Computed values

Task: estimate the PBEsol+DMFT result for orthorhombic MgO3V (#63).
Answer: largest lasting moment of a d shell in the paramagnet 1.014 μB and largest instantaneous moment of a d shell 1.585 μB

Task: estimate the r²SCAN+SOC result for rhombohedral Al2Mo5Ti (#166).
Answer: density of states within about 0.4 eV of the Fermi level 1.071 states/eV per atom

Q: What does BEEF-vdW give for the (101) surface of tetragonal Nb4RuV (#123) (9.0 Å thick film)?
A: The density of states within about 0.2 eV of the Fermi level is 0.962 states/eV per atom.

Q: What does r2SCAN give for a neutral tantalum vacancy defect in rhombohedral KLi6O6Ta (#166) (56-atom supercell, elemental reference states)?
A: The formation energy is 18.27 eV.

Task: estimate the PBEsol result for orthorhombic K2Li2Se4Ti (#21).
Answer: formation energy -1.24 eV per atom

Q: What does SevenNet-l3i5+D3(BJ) (machine-learned potential) give for a neutral gallium-on-aluminum antisite (site 3 of 3) in rhombohedral Al3Ga3InN7 (#160) (42-atom supercell, elemental reference states)?
A: The formation energy is 1.72 eV.

Q: What does MACE-MPA-0 (machine-learned potential) give for magnesium on the zinc site (site 1 of 6) in triclinic AgInS5Zn3 (#1) (substituted fraction x = 1/12)?
A: The substitution energy is -1.22 eV.

Q: What does r2SCAN give for a neutral indium vacancy defect (site 2 of 3) in trigonal Ag4CuIn3 (#156) (32-atom supercell, elemental reference states) (remark: doubtful: the cells may differ in a second way, such as a distortion that only some of them made, so their differences needn't come from the stated change)?
A: The formation energy is 0.27 eV.

Q: What does PET-OMat-S (machine-learned potential) give for Bi substituting for Sn in GeSiCSn (Pmc21) (1 in 8)?
A: The substitution energy is 1.10 eV.

Q: What does PBEsol give for rhenium on the antimony site (site 2 of 3) in trigonal SbTe (#164) (substituted fraction x = 1/18) (remark: doubtful)?
A: The net spin moment of the cell is 0.049 μB and the largest spin moment on one atom is 0.016 μB.

Task: estimate the rMS-RPBEl result for phosphorus on the oxygen site (2-fold site) in orthorhombic ClGdO3Se (#62) (substituted fraction x = 1/12).
Answer: net spin moment of the cell 29 μB and largest spin moment on one atom 6.813 μB

Q: What does PBEsol give for La3RhNi2Sn3 (P-62m) (remark: without LO-TO splitting)?
A: The highest zone-center phonon frequency is 196 cm⁻¹.

Q: What does HSE12s give for the (100) surface of tetragonal Ca2InIr2 (#127) (13.7 Å thick film) (remark: doubtful: it includes the strain energy of another functional's geometry)?
A: The surface energy is 1.12 J/m².

Q: What does HSE06 give for the (311) surface of cubic Ag3Pt (#221) (3.6 Å thick film)?
A: The theoretical band gap is 0.00 eV.

Q: What does HSE06 give for a neutral B interstitial in HfTi4NbN6 (Pm) (24-atom cell, from the pure elements) (remark: doubtful: it includes the strain energy of another functional's geometry)?
A: The formation energy is 5.76 eV.

Task: estimate the BLYP result for tetragonal AuPtW (#129).
Answer: density of states within about 0.2 eV of the Fermi level 0.428 states/eV per atom

Q: What does r2SCAN give for the (001) surface of orthorhombic CoGeMn (#62) (3.5 Å thick film) (remark: doubtful)?
A: The surface energy is 1.84 J/m².

Q: What does rVV10 give for an isolated sheet of monoclinic SSeSi (#14) (2L)?
A: The cleavage energy is 0.29 J/m².

Task: estimate the mBEEF result for a neutral gold vacancy defect in rhombohedral AuBa2ClO2 (#166) (42-atom supercell, elemental reference states) (remark: doubtful: it includes the strain energy of another functional's geometry).
Answer: formation energy 2.05 eV

Task: estimate the HSE06 result for the (010) surface of MgSc5N6 (C2/m) (4.7 Å film).
Answer: work function 3.95 eV

Task: estimate the r2SCAN result for lead on the antimony site (site 2 of 2) in a sheet of InSbSe (substituted fraction x = 1/12).
Answer: lattice constant a 4.109 Å, lattice constant b 6.854 Å, height between the outermost atoms 4.674 Å, mean distance from the doped site to its 3 nearest neighbours 2.979 Å and change in area per atom 0.221 %

Q: What does r²SCAN+D3(BJ) give for neutral interstitial germanium in monoclinic BiCGeSc4 (#11) (28 atoms/cell)?
A: The density of states within about 0.4 eV of the Fermi level is 0.450 states/eV per atom.

Task: estimate the MACE-MPA-0 (machine-learned potential) result for monoclinic AlAsGeSr2 (#11).
Answer: formation energy -0.69 eV per atom

Task: estimate the r²SCAN+D3(BJ) result for monoclinic S10Ta3V (#6).
Answer: formation energy -0.85 eV per atom